Crystal & Symmetry & System & Method & Remark & Result \\
\hline
CsRb₃Se₂ & P4̄m2, no. 115 & - & PBEsol & - & elastic constant C13 9.59 GPa; elastic constant C33 25.60 GPa; elastic constant C44 5.36 GPa; Poisson's ratio (Hill average) 0.314; longitudinal speed of sound in a polycrystal 2.587 km/s; transverse speed of sound in a polycrystal 1.347 km/s \\
Ba₂CdH₆ & Fm3̄m, no. 225 & - & r2SCAN & - & hole mass (harmonic mean over directions) 0.392 m_e \\
TaRu₂RhAl₂ & P4mm, no. 99 & - & SOGGA & - & density of states within about 0.2 eV of the Fermi level 0.478 states/eV per atom \\
TaNb₄N₅ & Amm2, no. 38 & - & OFR2 & - & formation energy -1.41 eV per atom \\
LaNi₄Ga & Cmmm, no. 65 & - & HSE06 & - & formation energy -0.42 eV per atom \\
BaAuIn & P-6m2 & on the lattice of BaPdIn & HSE06 & - & lowest optical phonon at the zone centre (negative if imaginary) 60.62 cm⁻¹ \\
HfIrPtAu & Pmmm, no. 47 & - & vdW-DF3-opt1 & - & lowest optical phonon at the zone centre (negative if imaginary) 103.2 cm⁻¹ \\
Y₆Zn₃AlGa₂ & Immm, no. 71 & +1.2% [001] uniaxial strain & r²SCAN+D3(BJ)-ATM & - & volume 22.6 Å³ per atom \\
Rb₃TeF & Pm3̄m, no. 221 & biaxially strained by +3% in the (001) plane, cell otherwise fixed & LDA & - & theoretical smallest direct gap 1.932 eV \\
ZnIn2S2Se2 & P1 & at 8 GPa & PET-OMat-S+D3(BJ) (machine-learned potential) & without LO-TO splitting & highest zone-center phonon 350 cm⁻¹ \\
CuAl₂Se₄ & I4̄2m, no. 121 & - & PBEsol & - & lowest optical phonon at the zone centre (negative if imaginary) 79.32 cm⁻¹; resistivity from phonons at 300 K (in the basal plane) 35.09 μΩ cm; resistivity from phonons at 300 K (along c) 129.0 μΩ cm; electron-phonon coupling constant λ 0.259; electrons' mean free path at 300 K 5.245 nm \\
VTiSn₂C₄ & P3m1, no. 156 & - & HSE06 & - & volume 14.0 Å³ per atom \\